First-principles data

DFT-PBEsol gives a Zr-for-La substitution in tetragonal Al3IrLa (I4mm, #107) (1 in 5) a substitution energy of 0.99 eV.

TM gives a vanadium-for-Ti substitution (next to 8 Al and 4 Ti) in tetragonal Al2InTi3 (P4/mmm, #123) (1 in 12) (remark: doubtful: it includes the strain energy of another functional's geometry) a substitution energy of 0.49 eV.

DFT-r2SCAN gives a Ga-for-Sn substitution (8-fold site) in monoclinic BiSn3Cu4Ni6 (Cm, #8) (1 in 9) a substitution energy of -0.57 eV.

rVV10 predicts that a Sb-for-Te substitution (next to 1 Ga and 2 In) in triclinic Ga7InTe2Se6 (P1, #1) (1 in 4) (remark: doubtful) has a substitution energy of 0.95 eV.

r2SCAN+rVV10 gives Nb substituting for Ti in TiTaCr4 (F-43m) (1 in 4) a substitution energy of 0.30 eV.

optB88-vdW predicts that a Sn-for-Mg substitution in tetragonal Ga2TiMg (P4/mmm, #123) (1 in 8) (remark: doubtful: it includes the strain energy of another functional's geometry) has a substitution energy of 1.12 eV.

PET-MAD-S 1.6 (machine-learned potential) predicts that a Hg-for-Ga substitution (site 2 of 3) in tetragonal Ga4ZnIr3Ca2 (P-4m2, #115) (1 in 16) has a substitution energy of 1.78 eV.

OFR2 gives Y substituting for Ba in BaMg2Si2 (I4/mmm) (1 in 5) (remark: doubtful: it includes the strain energy of another functional's geometry) a substitution energy of 0.65 eV.

DFT-HSE06 predicts that Zn substituting for Si (site 1 of 3) in open-framework Si (Si24) (Cmcm) (1 in 60) (remark: doubtful) has a substitution energy of 2.35 eV.

DFT-HSE06 gives a C-for-O substitution (6-fold site) in T′-CuLa2O4 (I4/mmm, #139) (1 in 20) (remark: doubtful: this method may have relaxed the cell to another structure than the given one) a substitution energy of 6.65 eV.

PET-OMat-S (machine-learned potential) gives a Ge-for-Ga substitution in trigonal Ga2TaSr3O9 (P-3m1, #164) (1 in 4) a substitution energy of -1.53 eV.

DFT-PBEsol gives Sn substituting for Ga (site 1 of 7) in Ga7P2Sb5 (Cm) (1 in 21) a substitution energy of 0.97 eV.